Computed values

Calculations on a two-dimensional crystal of SnGeSSe in P2$_1$/m (1 layer) with HSE06@PBE yield a calculated bandgap energy of 1.5 eV. Calculations on the (110) surface of InGaS3 in C2/m (11.0 Å film) with HSE06 hybrid DFT yield a valence band maximum below the vacuum level of 6.2 eV. Calculations on the (1 0 0) facet of Ba$_2$SnPbO$_6$ in I4/m (5.9 Å film) with rVV10 yield a calculated minimum direct band gap of 1.137 eV. Calculations on Se at the N position in a sheet of BN (1 in 16) with GGA-PBEsol yield a total spin moment per cell of 1 μB and a maximum spin magnetic moment on a single atom of 0.089 μB. With optB88-vdW, we obtain for 2H-SnS$_2$ in P$\bar{3}$m1 a calculated bandgap energy of 0.9 eV. Measurements on it find a band gap of 2.21 eV (CdI2 type, single crystal, 300 K, indirect, allowed transitions, optical absorption). With r2SCAN meta-GGA, we obtain for neutral Ta on the Mo site in TaMoTe$_4$ in P$\bar{6}$m2 (24-atom cell, from the pure elements) (remark: doubtful: it includes the strain energy of another functional's geometry) a defect formation energy of -0.2 eV. With GGA-PBEsol, we obtain for the (1 1 1) facet of L12 Au$_3$Ni (6.9 Å film) a work function of 5.3 eV. With GGA-PBE, we obtain for the (0 0 1) facet of Ir$_2$Al$_9$ in P2$_1$/c (13.1 Å film) a surface energy σ of 1.6 J m⁻². With HSE06@PBE, we obtain for a sheet of WSeTe in P63mc (1 layer) a calculated minimum direct band gap of 1.717 eV. With GGA-PBEsol, we obtain for CdHg7Zn2Te10 in P1 an excess enthalpy over a mechanical mixture of Cm Cd$_4$ZnTe$_5$ and Cm Hg$_4$ZnTe$_5$ of 1.338 meV/atom. Calculations on Mn at the Fe position (next to 4 Co, 4 Ni and 4 Pd) in Fe$_3$CoPd$_4$Ni$_4$ in Pmm2 (16.7% Mn) with r2SCAN meta-GGA yield a DOS within ~0.4 eV of E$_F$ of 0.579 states/eV per atom, a spin polarisation near the Fermi level of -55.45 %, a total spin moment per cell of 32.18 μB and a maximum spin magnetic moment on a single atom of 3.731 μB. Calculations on a neutral Hf-on-Ti antisite (site 2 of 2) in HfTi2NbN4 in P3m1 (32-atom cell, from the pure elements) with PET-OMat-S (machine-learned potential) yield a defect formation energy of -0.2 eV. With MACE-MPA-0 (machine-learned potential), we obtain for Co at the Fe position in cubic Laves phase HfFe$_2$ (1 in 16) a ΔE$_{sub}$ of 0.0 eV. Calculations on Sn at the Ga position (next to 3 As and 1 Sb) in InGa$_2$AsSb$_2$ in P3m1 (1 in 8) with PET-MAD-S 1.6 (machine-learned potential) yield a ΔE$_{sub}$ of 0.6 eV. Calculations on the (100) surface of TlGaSeTe in P4/mbm (12.7 Å film) with PW91 (remark: doubtful: it includes the strain energy of another functional's geometry) yield a surface energy σ of 0.2 J m⁻². Calculations on Ga$_6$Al$_2$In$_4$As$_3$Sb$_9$ in Cm with GGA-PBEsol yield an excess enthalpy over a mechanical mixture of R3m Ga$_2$Al$_2$AsSb$_3$ and R3m Ga$_2$In$_2$AsSb$_3$ of -1.959 meV/atom.